## InGaZnO4 (space group P2/m), Zn-on-Ga antisite defect, Ga and Zn ordered in rows, charge +1, spin 1, about Cs symmetry, nucleus: Zn with 4 O at 1.94 to 1.99 Å, 2.47 Å from the atom with the most spin, mean of 2 alike
hybrid DFT (HSE06) results
remark: the isotropic part lacks core polarization
a_iso(⁶⁷Zn): -12.6 MHz
⁶⁷Zn anisotropic hyperfine constant b (A∥ = a + 2b): 1.45 MHz